Sr3Ag2Mg2P4 (space group P-3m1) | GGA-PBEsol (remark: doubtful: the gap is so narrow that the bands may be inverted) | electron band mass 0.43 m_e
MgBeSe2 (space group I-42d) | GGA-PBEsol | electron band mass 0.38 m_e
Mg$_2$Cd$_3$S$_4$Se (space group R3m) | mBJ | electron band mass 0.28 m_e
LaScSe$_2$O$_2$ (space group Aea2) | HISS | electron band mass 0.43 m_e
TiMnRhSn (space group F-43m) | mBEEF | electron band mass 1.84 m_e
BaAgAuTe2 (space group Cmme) | r2SCAN+SOC | electron band mass 0.27 m_e
Ca$_2$Zn$_3$O$_5$ (space group R-3m) | GGA-PBEsol | electron band mass 0.29 m_e
RbSiH3 (space group P21/m) | r2SCAN meta-GGA | electron band mass 0.70 m_e
Fr$_5$HBr$_4$ (space group I4/m) | r2SCAN meta-GGA | electron band mass 0.57 m_e
Cu$_2$CaGeSe$_4$ (space group I-42m) | HSE06 hybrid DFT | electron band mass 0.19 m_e
Cs$_2$AlF$_5$ (space group P4/mmm) | r2SCAN meta-GGA | electron band mass 0.66 m_e
YScInN$_3$ (space group P2/m) | r2SCAN meta-GGA (remark: doubtful) | electron band mass 0.49 m_e
RbCsMgBr$_3$Cl (space group Imm2) | r2SCAN meta-GGA | electron band mass 0.38 m_e
NaAlI$_4$ (space group I-4) | DFT-LDA (remark: doubtful) | electron band mass 0.41 m_e
La$_2$SrSnO$_6$ (space group R-3) | GGA-PBEsol | electron band mass 0.48 m_e
Si$_2$GeSSe$_5$ (space group P3m1) | r2SCAN-L | electron band mass 0.39 m_e
LaAuCdSb$_2$ (space group P3m1) | HSE06 hybrid DFT (remark: doubtful) | electron band mass 0.70 m_e
In$_2$Al$_3$As$_3$P$_2$ (space group Imm2) | EV93 | electron band mass 0.19 m_e
Al6P2AsSb3 (space group P3m1) | optB88-vdW (remark: doubtful: the gap is so narrow that the bands may be inverted) | electron band mass 0.24 m_e
Mg$_3$BN$_3$ (space group P6$_3$/m) | HSE06 hybrid DFT | electron band mass 0.33 m_e
Cs$_3$Au$_2$I (space group Immm) | r2SCAN+SOC | electron band mass 0.52 m_e
In3AlSbPAs2 (space group Cm) | r2SCAN meta-GGA (remark: doubtful: the gap is so narrow that the bands may be inverted) | electron band mass 0.05 m_e
SrAgTeCl (space group P4/nmm) | DFT-LDA | electron band mass 0.19 m_e
KNaTl2O2 (space group Cm) | EV93 | electron band mass 0.43 m_e